{"compound": "double perovskite Cs2AgInF6", "space_group": "Fm-3m", "system": "-1.5% uniaxial strain along [001]", "method": "r²SCAN", "effective mass of electrons [m_0]": 0.45}